Task: estimate the HSE06-D3(BJ)//r2SCAN+rVV10 result for the reaction SiH3Cl(g) → SiH2Cl* + H* (dissociative adsorption) at the two atoms of one dimer (bare Si and bare Si) on Si(001)-(2×1) with all other surface sites capped by H (2.36 nm² cell) (remark: r2SCAN+rVV10 missed its lab check on barriers).
Answer: activation barrier (from the adsorbed state) 0.06 eV, transition-state energy (relative to the separated reactants) -0.51 eV and reverse barrier 2.05 eV

Q: What does RPBE//r2SCAN+rVV10 give for the reaction O-Hf(OMe)3* + H2O → O-Hf(OH)(OMe)2* + MeOH (co-reactant's ligand exchange; following O-H* + Hf(OMe)4 → O-Hf(OMe)3* + MeOH; the grafted Hf is bonded to one O and one OH of the surface) on α-cristobalite SiO<sub>2</sub>(101) terminated by 4.9 non-geminal single silanol groups per nm² (1.63 nm² cell) (remark: r2SCAN+rVV10 missed its lab check on barriers)?
A: The activation barrier (from the adsorbed state) is 0.39 eV, the transition-state energy (relative to the separated reactants) is 0.03 eV, the reverse barrier (from the adsorbed products) is 0.24 eV and the overall barrier (largest rise from any state to a later one, desorption included) is 0.39 eV.

Q: What does r2SCAN+rVV10 give for the reaction SiMe2(tBu)(NMe2) → SiMe2(tBu)* + NMe2* (SiMe2(tBu)(NMe2) = (tert-butyl)(dimethylamino)dimethylsilane) on amorphous Al2O3 with 7.2 OH per nm² (1.11 nm² cell) (remark: this method missed its lab check on barriers; a lower path may exist; one patch of a glass that a learned potential made; other bonds change too; the slab has a lower form)?
A: The activation barrier (from the adsorbed state) is 2.09 eV and the transition-state energy (relative to the separated reactants) is 1.01 eV.

Task: estimate the RPBE//r2SCAN+rVV10 result for the etch step CF4(g) → CF3 (on 1 Ga and 1 N) + F (on 1 Ga) (CF4 breaking its C-F bond) on bare GaN(10-10) (0.99 nm² cell) (remark: not checked against measurements).
Answer: activation barrier (from the adsorbed state) 1.79 eV, transition-state energy (relative to the separated reactants) 1.97 eV, reverse barrier 3.75 eV and overall barrier (largest rise from any state to a later one) 1.97 eV